| formula | space group | system | theory | remark | result |
|---|---|---|---|---|---|
| CaGeO3 perovskite | Pnma | Cu substituting for Ca, 1 in 8 | r²SCAN | - | net spin moment of the cell 1 μB; largest spin moment on one atom 0.672 μB |
| SrCaSi | F-43m | - | PBEsol | - | lowest optical phonon at the zone centre (negative if imaginary) 155.8 cm⁻¹ |
| La3Y2Au3 (010) | Immm | 8.0 Å film | HSE06 | - | work function 3.14 eV |
| TaGeSb (100) | P4/nmm | 9.3 Å film | HISS+SOC | - | theoretical band gap 0.00 eV |
| AlGaS2Se | Cc | - | r2SCAN-L | - | volume 24.5 Å³ per atom |
| Co2B | I4/mcm | Al on the B site, 1 in 8 | vdW-DF-cx | doubtful: it includes the strain energy of another functional's geometry | substitution energy 1.88 eV |
| TaNi4P2 (001) | P42/mnm | 5.2 Å film | GAM | - | work function 4.56 eV |
| ordered ZrSnS1.5Se2.5 | P3m1 | neutral Sn-on-S antisite defect (site 3 of 3), 36-atom cell | LDA | - | theoretical gap between filled and empty levels 0.000 eV |
| Cs2Sb2Al2O7 | P-3m1 | K on the Cs site, 1 in 6 | r²SCAN | - | substitution energy 0.08 eV |
| In5Bi | R32 | - | PBEsol | - | density of states within about 0.4 eV of the Fermi level 0.477 states/eV per atom |
| ordered Ta0.5Nb1.5TiPt | C2 | - | r²SCAN | - | volume 16.8 Å³ per atom |
| AgGaSTe | I212121 | - | TASK | - | theoretical widest gap near the Fermi level 1.700 eV; theoretical gap between filled and empty levels 1.700 eV |
| Y2Cu3Si | Pmm2 | Al substituting for Si, 1 in 4 | r2SCAN+SOC | - | density of states within about 0.4 eV of the Fermi level 0.539 states/eV per atom |
| Pd2Se3 | - | nanosheet | HISS | - | theoretical widest gap near the Fermi level 1.724 eV; theoretical gap between filled and empty levels 1.724 eV |
| Ca2Pd3AuGa4 | C222 | - | PBEsol | - | density of states within about 0.4 eV of the Fermi level 0.506 states/eV per atom |
| Nb3CrAl2C2 | P3m1 | (11-20) surface, 7.6 Å film | HSE06 | - | theoretical band gap 0.00 eV |
| Sc6SiSe3S2 | C2/m | In substituting for Sc (site 2 of 2), 1 in 18 | r²SCAN | - | substitution energy 3.53 eV |
| SrCaLa2In4 | R-3m | - | HISS | - | density of states within about 0.4 eV of the Fermi level 0.515 states/eV per atom |
| Y3ScAl4 | Im-3m | - | HSE06 | - | theoretical band gap 0.00 eV |
| MgZn2S3 | Imm2 | - | PBEsol | - | formation energy -1.00 eV per atom |
| ordered Ga0.4Al0.6P0.2Sb0.6As0.2 | C2 | - | HSE06 | - | mean distance from As to its 4 nearest neighbours 2.483 Å; mean distance from Sb to its 4 nearest neighbours 2.632 Å |
| CaIrP (001) | P213 | 12.3 Å film | PET-MAD-S 1.6 (machine-learned potential) | - | surface energy 1.42 J/m² |
| CaRuP | P4/nmm | - | PET-OMAD-S (machine-learned potential) | - | formation energy -0.90 eV per atom |
| Mg2ZnSi | - | (010)-cut slab, about 8 Å thick (on the ordered crystal's own axes) | OFR2 | - | work function 4.02 eV |